Simulation summary

CeC3O6H3 (R3m, #160), point defect Li_i^×, 26-atom supercell, referenced to the pure elements | PBEsol | formation energy E_f -0.09 eV
Ti2Pd5 (P-1), neutral Pd vacancy (next to 9 Pd and 3 Ti), 28-atom cell, Pd-rich | r2SCAN | formation energy E_f 1.70 eV
WPt6Ni (P4/mmm), neutral B interstitial, 32-atom cell, from the pure elements | HSE06 (remark: doubtful: it includes the strain energy of another functional's geometry) | formation energy E_f 0.16 eV
WMo2VSe8 (Pmm2), neutral W-on-Se antisite (next to 2 Mo and 1 V), 24-atom cell, from the pure elements | LDA (remark: doubtful: it includes the strain energy of another functional's geometry) | formation energy E_f 4.25 eV
Ca2LiO6Ru (P2_1/c, #14), point defect Ru_Li^×, 40-atom supercell, referenced to the pure elements | BLYP (remark: doubtful: it includes the strain energy of another functional's geometry) | formation energy E_f 0.05 eV
C3HfNbTa (P3m1, #156), point defect O_i^×, 48-atom supercell, referenced to the pure elements | HSE06 (remark: doubtful: it includes the strain energy of another functional's geometry) | formation energy E_f 0.85 eV
BaSe2Te (C2/c, #15), point defect V_Ba^×, 32-atom supercell, referenced to the pure elements | HSE06 (remark: doubtful: it includes the strain energy of another functional's geometry) | formation energy E_f 6.10 eV
Cr2N5Zr3 (C2/m, #12), point defect V_Zr^× (site 2 of 2), 30-atom supercell, referenced to the pure elements | PBEsol | formation energy E_f 3.19 eV
Ti5VGa6 (Immm), neutral Ga vacancy (next to 4 Ga, 6 Ti and 2 V), 36-atom cell, from the pure elements | LDA (remark: doubtful: it includes the strain energy of another functional's geometry) | formation energy E_f 2.69 eV
CNTa2 (P-3m1, #164), point defect V_C^×, 32-atom supercell, referenced to the pure elements | PBEsol | formation energy E_f 1.66 eV
La5TeZn2 (I4/mcm, #140), point defect V_Zn^×, 32-atom supercell, referenced to the pure elements | PBEsol | formation energy E_f 1.14 eV
Y2AuCuSi2 (P-6m2), neutral Cu vacancy, 24-atom cell, from the pure elements | r2SCAN | formation energy E_f 1.25 eV
Al3AsSb2 (I-4m2, #119), point defect V_As^×, 54-atom supercell, referenced to the pure elements | r²SCAN+D3(BJ) (remark: doubtful) | formation energy E_f 4.28 eV
AuInNiPd (Pmmm, #47), point defect V_Au^×, 32-atom supercell, referenced to the pure elements | r2SCAN | formation energy E_f 1.40 eV
GaLaSe2 (Pmn2_1, #31), point defect H_i^×, 32-atom supercell, referenced to the pure elements | PET-MAD-S 1.6 (machine-learned potential) | formation energy E_f 0.22 eV
VS (P-6m2), neutral V vacancy, 36-atom cell, S-rich | PET-OMat-S (machine-learned potential) | formation energy E_f -0.89 eV